Simulation summary

Calculations on TlY7Sc8O16(O2)8 in Cm with r2SCAN meta-GGA yield a cell volume per atom of 11.7 Å³/atom.
With r2SCANh, we obtain for Ca7CuZn8O16 in Pmn21 a cell volume per atom of 11.8 Å³/atom.